Simulation summary

When iridium (211) substrate carrying an adsorbed layer of atomic carbon (supercell area of 1.09 nm²) is calculated with RPBE//rev-vdW-DF2 (remark: lies above a mixture of thinner and denser layers in rev-vdW-DF2), the average formation energy per adsorbate at a coverage of 6.4 nm⁻², relative to gas-phase CH$_4$ and H$_2$ is 2.03 eV.
We ran r²SCAN on Zr-doped InGaZnO$_4$ (R3m, 25% of Ga sites substituted, 3.1×10²¹ cm⁻³) (Ga and Zn on separate crystal planes, periodically arranged neutral dopants, cell fixed to the undoped r2SCAN one, spin-orbit interaction omitted) (remark: the same calculation in HSE06 missed its lab check) and found that its calculated band-gap change ΔE$_g$ for jellium electron doping of the pure host to the same carrier concentration is -0.003 eV, its increase in the optical gap ΔE$_g$,opt (undoped host, equal electron density in jellium) is 1.999 eV, its optical effective mass for the same electron doping modelled by a uniform neutralising background instead of dopants is 0.656 m_e and its unscreened Drude plasma energy with the dopants replaced by jellium at the same free-electron density is 2.54 eV.
When an isolated pair of neutral P and Zn atoms (lowest electronic state found, head-on collision, by centre-of-mass energy) is calculated with scalar-relativistic MP2 (remark: not checked against measurements), the turning-point distance for a collision energy of 1000 eV is 0.4775 Å and the turning-point distance for a collision energy of 3000 eV is 0.319 Å.
We ran DD-PBE0 on HSE06 geometries on a defect pair of interstitial F and an Al atom occupying a Hf lattice site in monoclinic HfO$_2$ (space group No. 14) (charge -1, spin 1/2, about C1 symmetry, nucleus: Hf with 8 O at 2.04 to 2.33 Å, 2.22 Å from the atom with the most spin) (remark: this charge is never the stable one) and found that its spin density integrated over the atom's Voronoi cell is -0.013 electrons.
We ran scalar-relativistic r²SCAN on an isolated neutral C–Au atom pair (lowest electronic state found, positive when Au carries the partial positive charge) and found that its μ(R = 0.2 Å) is -0.19 D, its μ(R = 0.25 Å) is -0.51 D, its μ(R = 0.3 Å) is -0.76 D, its μ(R = 0.35 Å) is -0.44 D, its μ(R = 0.4 Å) is -0.14 D and its μ(R = 0.45 Å) is 0.01 D.
When a C atom (bonded to H, N and 2 C; one of 2 alike) of intact adsorbed SiH3(NiPr2) on bare Si(100), with buckled dimers (p(2×2)) (coverage 0.85 per nm²) is calculated with r²SCAN ΔSCF on r²SCAN+rVV10 geometries (remark: not checked against measurements; at best metastable, as a reacted form is lower), the core-level C 1s binding-energy shift (relative to C bonded to H, N and 2 C in gaseous SiH3(NiPr2)) is -0.23 eV, the initial-state part of the C 1s shift (relative to C bonded to H, N and 2 C in gaseous SiH3(NiPr2)) is 1.20 eV and the final-state (screening) part of the C 1s shift (relative to C bonded to H, N and 2 C in gaseous SiH3(NiPr2)) is -1.43 eV.
When a Cu atom occupying a Ti lattice site in anatase TiO$_2$ (charge +1, spin 2, about Cs symmetry, nucleus: O with 2 Ti at 1.92 Å and 1 Cu at 1.96 Å, 1.96 Å from the atom with the most spin) is calculated with r²SCAN on HSE06 geometries (remark: a lower, rearranged state exists), the spin density integrated over the atom's Voronoi cell is 0.213 electrons.
We ran r²SCAN with spin–orbit coupling on HfP2 (space group Pnma) (r2SCAN structure, axes b < a < c) and found that its Sharvin conductance per unit area through the (111) plane is 0.128 ×10¹⁵ S/m².